Simulation summary

Li₂AgBiI₆ (R3, No. 146) by DFT (PBEsol) (remark: without LO-TO splitting) -> highest zone-center phonon 220 cm⁻¹
VW₃ (Immm, No. 71) by MACE-MPA-0 (machine-learned potential) (remark: without LO-TO splitting) -> highest zone-center phonon 270 cm⁻¹
Rb₂NaInBr₄ (P2/m, No. 10) by DFT (PBEsol) (remark: without LO-TO splitting) -> highest zone-center phonon 125 cm⁻¹
strontium triarsenide (C2/m, No. 12) by MACE-MPA-0 (machine-learned potential) (remark: without LO-TO splitting) -> highest zone-center phonon 197 cm⁻¹
RuNiGe₂ (P4/mmm, No. 123) by DFT (PBEsol) (remark: without LO-TO splitting) -> highest zone-center phonon 259 cm⁻¹
V5Ir (Cmmm) by HSE06 hybrid DFT (remark: without LO-TO splitting) -> highest zone-center phonon 332 cm⁻¹
W₇Ru (C2/m, No. 12) by SevenNet-0 (machine-learned potential) (remark: without LO-TO splitting) -> highest zone-center phonon 166 cm⁻¹
TiCo₅ (Cmmm, No. 65), lattice fixed to that of TiIr₅ by r2SCAN meta-GGA (remark: doubtful; without LO-TO splitting) -> highest zone-center phonon 199 cm⁻¹
Rh₂Sn₃Si (Fmm2, No. 42) by PET-OMat-S (machine-learned potential) (remark: without LO-TO splitting) -> highest zone-center phonon 242 cm⁻¹
SrPdSn₂Si (I4mm, No. 107) by PET-OMat-S (machine-learned potential) (remark: without LO-TO splitting) -> highest zone-center phonon 312 cm⁻¹
MgZnIn (F-43m, No. 216), lattice fixed to that of MgAuIn by HSE06 hybrid DFT (remark: without LO-TO splitting) -> highest zone-center phonon 193 cm⁻¹
zirconium oxide (Pca2₁, No. 29), -0.5% biaxial strain parallel to (010) by r2SCAN meta-GGA (remark: without LO-TO splitting) -> highest zone-center phonon 725 cm⁻¹; vs lab value: unstrained ZrO2 (monoclinic, P21/c): highest zone-centre phonon 757 cm⁻¹ (highest Raman-active mode, Raman spectroscopy)
HfMoGe₄ (C2/m, No. 12) by DFT (PBEsol) (remark: without LO-TO splitting) -> highest zone-center phonon 229 cm⁻¹
InGe₂Sb (I-42d, No. 122) by r2SCAN meta-GGA (remark: without LO-TO splitting) -> highest zone-center phonon 228 cm⁻¹
La₂Y₂O₄TeSe (Amm2, No. 38), +1% biaxial strain parallel to (001) by DFT (PBEsol) (remark: without LO-TO splitting) -> highest zone-center phonon 562 cm⁻¹
Cd₅HgS₅Se (P3m1, No. 156) by DFT (PBEsol) (remark: without LO-TO splitting) -> highest zone-center phonon 292 cm⁻¹